Cu_2/θ-TaN(0001) with 1 ML NH occupying the next N sites, lowest form found, unreacted with the surface; RPBE (remark: the same calculation in r2SCAN+rVV10 missed its lab check; an idealized termination); Eb/n relative to isolated adatoms (positive = attractive) 0.40 eV; detachment energy of one atom to an isolated adatom 0.81 eV; energy per metal atom referenced to the bulk phase of the metal 1.81 eV; mean adsorption energy per atom relative to free atoms (positive = exothermic) 1.23 eV
H/Si(100)-(2×1) with H-Si-Si-H dimers, etch step (*O)(*Si)(*SiH)SiF + HF(g) + H2O(g) → (*O)(*SiH)SiF2 + *SiH + H2O(g) (HF breaking the Si-Si back bond, with H2O as the proton's relay; O inserted in one of its back bonds), 1.18 nm² cell; HSE06-D3(BJ)//r2SCAN+rVV10 (remark: its k-points omit Γ, so the gap may be too wide; the saddle covers only a later part of the step); calculated electronic gap of the thin slab model at the TS geometry, counting surface states 1.95 eV
cobalt disilicide (CoSi₂), (112) surface plane, fluorite structure, unreconstructed, terrace ending in a whole Si-Co-Si layer, vicinal to (111), third lowest-energy edge termination in PBEsol at midway chemical potentials, whose least coordinated atom is Co with 4 neighbours, with 1 fewer Si atom per period than the crystal and its terraces would have; LDA on rescaled PBEsol geometries (remark: not checked against measurements); surface energy per unit area (chemical potentials midway between the pure elements' limits) 2.5 J m⁻²
ZnH(C₂H₅)···BH₂CH₂CH₃ product complex formed by gas-phase ligand exchange between Zn(C₂H₅)₂ and BH₃, singlet; ωB97X-D3(BJ); B–C separation for the bond created by the reaction 1.61 Å; Mayer bond order of the B–C bond formed in the reaction 1.09
a-InGaZnO (In:Ga:Zn = 1:4:1), O atom (of a hydroxyl; neighbours Ga at 1.92 Å (which has 5 O), Ga at 2.02 Å (4 O); H at 0.969 Å; 0.97 Å from the defect) at interstitial H (charge -1; as a hydroxyl; nearest metals Ga at 2.4 Å, Ga at 2.5 Å, Ga at 2.9 Å, In at 3.1 Å and Ga at 3.3 Å); DFT (r2SCAN) (remark: such values missed their lab check; a learned potential made the glass; metals trap two of the electrons, and in HSE06 such forms are almost never as stable as charge +1); ¹⁷O quadrupole coupling constant (C_Q) -6.87 MHz; asymmetry parameter η of the electric field gradient tensor 0.81
amorphous Ga2O3, O atom (bonded to 3 Ga; 2.90 Å from the defect) at an O vacancy holding one H (charge -1; as H on metal; the missing O was bonded to 3 Ga; nearest metals Ga at 1.7 Å, Ga at 1.9 Å, Ga at 2.2 Å, Ga at 2.7 Å and Ga at 3.2 Å); LAK on r2SCAN geometries (remark: such values missed their lab check; a learned potential made the glass; metals trap two of the electrons, and in HSE06 such forms are almost never as stable as charge +1); ¹⁷O quadrupole coupling constant (C_Q) 6.08 MHz
regular-density glassy SiO₂ (structure created by bond switching), reaction Si-O + HF → Si-F + H-O of one molecule with one Si-O bond, at one 1.62 Å bond picked as typical, with the attacked Si bonded to 4 O, and the leaving O to 2 Si at an angle of 157° to the bond; r2SCAN on r2SCAN+rVV10 geometries (remark: the same calculation in r2SCAN+rVV10 missed its lab check on reaction energies; the glass is a bond-switching model); overall reaction energy from the free gas molecule and guest-free glass to the product (negative if downhill) 0.26 eV
gas-phase dissociation InMe(OH)2⁻ → InMe(OH)⁻ + OH; ωB97M-V//ωB97X-D3(BJ) (remark: not checked against measurements); ΔE_diss(0 K) 2.86 eV
amorphous In-Zn oxide (In:Zn = 1:2), In atom (bonded to 5 O; to 6 O without the defect; 2.39 Å from the defect) at an O vacancy (charge +2; the missing O was bonded to 4 In; nearest metals In at 2.1 Å, In at 2.2 Å, In at 2.4 Å, In at 2.8 Å and Zn at 3.0 Å); DFT (r2SCAN) (remark: such values missed their lab check, which had only other elements; a learned potential made the glass; includes a lasting rearrangement of the glass); ¹¹⁵In C_Q -281 MHz; asymmetry parameter η of the electric field gradient tensor 0.62
formation of OH* and H* from H₂O* on the Al/Ni-terminated NiAl(110) slab with O preadsorbed at an areal density of 10.7 nm⁻², 0.94 nm² cell; r2SCAN+rVV10//rev-vdW-DF2 (remark: the same calculation in rev-vdW-DF2 missed its lab check on clean surfaces' barriers; the barrier may be too high, as the path starts above the reactants' lowest state; the surface itself rearranges); transition-state destabilization relative to the clean surface, both energies referenced to the gas (positive = less stable) -0.27 eV
clean (100)-oriented TiN surface, surface Ti atom (bonded to 5 N, and to O of the adsorbate; level with the adsorbate-free surface's top heavy atom; one of 2 alike) beside intact adsorbed CO2, coverage 0.86 per nm²; r2SCAN on r2SCAN+rVV10 geometries; Bader charge on Ti in the ground state 1.91 e; final-state Bader charge of Ti, including the core-hole charge 1.53 e
two-atom system of uncharged Zn and Sr in free space, lowest electronic state found, relative to the separate atoms; scalar-relativistic MP2 (remark: not checked against measurements); interatomic potential energy U(r) at r = 2.2 Å 3.167 eV; interatomic potential energy U(r) at r = 2.4 Å 1.985 eV; interatomic potential energy U(r) at r = 2.6 Å 1.128 eV; interatomic potential energy U(r) at r = 2.8 Å 0.608 eV; interatomic potential energy U(r) at r = 3 Å 0.300 eV; interatomic potential energy U(r) at r = 3.25 Å 0.095 eV
(0001)-oriented wurtzite ZnO between short-circuited silicon-terminated NiSi₂(111) electrodes, 8 cation planes thick, fluorite-type NiSi2 strained to fit the film, abrupt single-domain model; r2SCAN+rVV10 (remark: not checked against measurements); electrode ε2 (lower principal value, matched to film, tensile +) -1.9 %; algebraically larger principal strain of the electrode made commensurate with the film (compression negative) -1.9 %
cation-deficient wurtzite Al₀.₆₇Sc₀.₃₃N with 6.25% of cation sites vacant to compensate Si on 18.8% of cation sites, stress-free, one quasi-random Al20Sc16Si9N48 cell; HSE06 on r2SCAN+rVV10 geometries (remark: this method missed its lab check); calculated energy gap (counting any defect levels) 3.2 eV
gaseous SiH(OH)3, name: trihydroxysilane; ωB97X-D3(BJ); Hirshfeld charge of the silicon atom 0.51 e; net Hirshfeld charge on the single-atom hydrogen ligand of the central silicon -0.08 e; net charge of each hydroxo group from Hirshfeld population analysis -0.14 e
a free-standing (001) film of 6 cation layers cut from polar orthorhombic (Pca21) ZrO2, polar axis c, with 2 × (O replaced by 2 F) on each face per 27 Å² cell, faces named by its polarization as cut; PBEsol on r2SCAN+rVV10 geometries (remark: not checked against measurements; the film left that phase as it relaxed, and what it became depends on the search); slab excess energy over the bulk crystal and isolated HF and H₂O at 0 K, divided by the combined area of both faces -1.394 J m⁻²; energy above the monoclinic bulk (space group P21/c), with HF and H₂O referenced to the free molecules at 0 K -334.7 meV per cation; electron potential energy in vacuum outside the positive polar surface minus that outside the negative one 0.00 eV
a-InGaZnO (In:Ga:Zn = 2:1:1), In atom (bonded to 5 O at 2.09 to 2.28 Å), defect-free, quenched sample 4; LAK on r2SCAN geometries (remark: such values missed their lab check, which had only other elements; a learned potential made the glass); ¹¹⁵In C_Q 207 MHz
Ir(111) with an adlayer of H atoms, 1.03 nm² cell; rev-vdW-DF2; average formation energy per adsorbed species at 15.5 per square nanometre, relative to H₂ in the gas phase -0.44 eV; average formation energy per adsorbed species at 17.4 per square nanometre, relative to H₂ in the gas phase -0.40 eV; average formation energy per adsorbed species at 21.3 per square nanometre, relative to H₂ in the gas phase -0.34 eV; average formation energy per adsorbed species at 23.3 per square nanometre, relative to H₂ in the gas phase -0.30 eV
amorphous ternary oxide containing indium and zinc in a mole ratio of 1 to 1, O atom (neighbours In at 2.07 Å (which has 5 O), Zn at 2.12 Å (4 O), In at 2.21 Å (6 O), In at 2.55 Å (5 O); 2.93 Å from the defect) at an O vacancy (charge +2; the missing O was bonded to 3 In; nearest metals In at 1.9 Å, In at 2.1 Å, In at 2.6 Å, Zn at 2.9 Å and Zn at 3.3 Å); LAK on r2SCAN geometries (remark: such values missed their lab check; a learned potential made the glass); ¹⁷O quadrupole coupling constant (C_Q) -2.43 MHz; asymmetry parameter η of the electric field gradient tensor 0.62
Ni–I bond scission of NiI* to Ni* + I* over Ni(111); harmonic transition-state theory on optB88-vdW//rev-vdW-DF2 (remark: the same calculation in rev-vdW-DF2 missed its lab check on barriers); log10 kf(200 °C) in s⁻¹ 10.9; log10 kf(300 °C) in s⁻¹ 11.1; log10 kf(400 °C) in s⁻¹ 11.3; log10 of the backward rate constant in site⁻¹ s⁻¹ at 300 °C and unit coverages 11.7
thermal ALD of NiSi2 on Si-terminated NiSi2(111) from Ni(iPr-dad)2, then Si2Cl6, then H2, doses: 10 Pa for 2 s then 100 Pa for 10 s then 100 Pa for 10 s, with 5 s purges, iPr-dad: 1,4-diisopropyl-1,4-diazabutadiene; a mean-field microkinetic model on rev-vdW-DF2 (worse than guessing on published processes) (remark: this model missed its lab check; growth from the precursor alone may be false; the model has no sink for the precursor's carbon, so any that stays limits growth; no growth of NiSi2, with solid SiC favoured; that may be false, as this functional puts deposition too far uphill; not yet steady); net GPC (Ni, 200 °C) 0.0081 atoms/nm²; net GPC (Si, 200 °C) 0.00 atoms/nm²
a-SiCN:H (39 at.% H, Si₃₆N₂₂C₂₈H₅₄), reaction Si-CH3 + CH3OH → Si-OCH3 + CH4 of one molecule with one Si-CH3 bond, at one 1.86 Å bond picked as typical, with the attacked Si bonded to 3 N and 1 C, and the leaving C to 3 H and 1 Si at angles of 109°, 112° and 113° to the bond, in the product; r2SCAN+rVV10 (remark: the glass is a bond-switching model); interatomic distance from the attacked Si center to the O of the reacting molecule 1.64 Å
a-InGaZnO (In:Ga:Zn = 1:1:2), O atom (bonded to 1 Ga and 2 Zn; 2.76 Å from the defect) at interstitial H (charge -1; as H on metal; nearest metals Ga at 1.6 Å, Zn at 2.1 Å, Ga at 2.6 Å, Zn at 2.7 Å and Ga at 3.1 Å); LAK on r2SCAN geometries (remark: such values missed their lab check; a learned potential made the glass; usually not the lowest form at this charge); ¹⁷O quadrupole coupling constant (C_Q) 4.00 MHz
the gas-phase dissociative electron attachment e⁻ + SiHFCl → SiFCl⁻ + H; CCSD(T)//ωB97X-D3(BJ) (remark: not checked against measurements); thermochemical threshold Eth(0 K) 1.13 eV
amorphous Ta₂O₅ with 4.7×10¹⁴ OH/cm², HfCl4 adsorbed on a full inhibitor layer of (dimethylamino)trimethylsilane (bound by SiMe3(NMe2) + H* → SiC3H9* + C2H7N; 3.9 per nm²), less one molecule per cell,, 1.27 nm² cell; transition-state theory on r2SCAN+rVV10 (remark: not checked against measurements; one patch of a glass that a learned potential made; the slab has a lower form; with estimated vibrations); Arrhenius desorption activation energy of the intact molecule at 250 °C 0.84 eV; log10 of the pre-exponential factor for molecular desorption in s⁻¹ at 250 °C 17.5; log10 of the molecular desorption rate constant in s⁻¹ at 150 °C 7.5; log10 of the molecular desorption rate constant in s⁻¹ at 250 °C 9.4; log10 of the molecular desorption rate constant in s⁻¹ at 350 °C 10.7
scission of the Si-N bond of Si(NH₂)₃-N(SiH₃)₂ (a Si3N4 model cluster) by H₂PO₄⁻ in aqueous solution, 3 further explicit waters, etchant at 1 mol/L, associative path; ωB97M-V/C-PCM//B3LYP-D4 (remark: this method missed its lab check); Gibbs energy ΔG of the post-reactive complex relative to the reactants at infinite separation (25 °C) -50.4 kJ/mol
4H-SiC (space group P63mc), B on C's site next to B on C's site, 4H polytype, charge +1, spin 1/2, on the quasi-cubic site of C and the quasi-cubic site of C, about C1 symmetry, nucleus: Si with 3 C at 1.88 to 1.89 Å and 1 B at 1.95 Å, 3.46 Å from the atom with the most spin; hybrid DFT (HSE06) (remark: probably depends on the cell's size; the isotropic part lacks core polarization); eigenvalue of A(²⁹Si) closest to zero 5.83 MHz; ²⁹Si principal hyperfine coupling constant (intermediate in magnitude) 16.6 MHz; largest-magnitude principal component of A(²⁹Si) 17.2 MHz
the reaction cymene* → cyclo[C(C(CH3)2)CHCHC(CH3)CHCH]* + H* on Ru(10-11), cymene: p-cymene; RPBE//rev-vdW-DF2; ETS − EIS, with the adsorbed reactant as initial state 0.34 eV; transition-state energy referenced to the vapor-phase reactant -0.22 eV
copper (Cu) (space group #225), free-standing 1.86 nm thick (111) film, 9 atomic layers, with 9 F atoms/nm² adsorbed in an ordered layer on the top face; DFT (r2SCAN) (remark: this method missed its lab check on elements' work functions); electron work function W, mean of the top and bottom sides 5.74 eV
borophosphosilicate glass with three B and two P to 14 Si (modelled as Si28B6P4O75), reaction P=O + NH3 → P(NH2)-OH of one molecule with one P=O bond, lowest found in a search over such bonds; r2SCAN on r2SCAN+rVV10 geometries (remark: the same calculation in r2SCAN+rVV10 missed its lab check on reaction energies; the glass is a bond-switching model); overall reaction energy from the free gas molecule and guest-free glass to the product (negative if downhill) -0.02 eV
fluorinated α-Al₂O₃(0001) with 15.3 F/nm², ligand transfer F* + AlCl3 → Cl* + AlFCl2, which hands Cl to a top Al atom (originally bonded to 3 O and 3 F), 1.37 nm² cell; HSE06-D3(BJ)//r2SCAN+rVV10 (remark: not checked against measurements; a surface atom is also pulled from its site; the product has a lower form); reaction energy at infinite separation of both reactants and products 2.54 eV; desorption energy of the volatile product 1.77 eV
bare amorphous HfO2, reaction Hf(NMe2)4 → Hf(NMe2)3* + NMe2* (dissociative adsorption), 1.19 nm² cell; r2SCAN+rVV10 (remark: one patch of a glass that a learned potential made; the saddle covers only a later part of the step; the saddle may be that of another motion; charges from the smooth valence density); total Bader charge of the atoms that came from the gas (at the transition state) 0.15 e